PBEsol's harmonic phonons predicts that cubic Sr3PCl3 in Pm-3m, cubic has a band-gap ZPR (fixed lattice) of -113 meV and a ΔEg(300 K) at fixed lattice parameters of -146 meV.
PBEsol's harmonic phonons predicts that cubic Au3NbTe4 in P-43m, cubic has a band-gap ZPR (fixed lattice) of -31 meV and a ΔEg(300 K) at fixed lattice parameters of -105 meV.
PBEsol's harmonic phonons predicts that cubic Na2Po in Fm-3m, cubic has a band-gap ZPR (fixed lattice) of -67 meV and a ΔEg(300 K) at fixed lattice parameters of -173 meV.
PBEsol's harmonic phonons predicts that hexagonal Tl3OI in P63/mmc, hexagonal has a band-gap ZPR (fixed lattice) of -65 meV and a ΔEg(300 K) at fixed lattice parameters of -106 meV.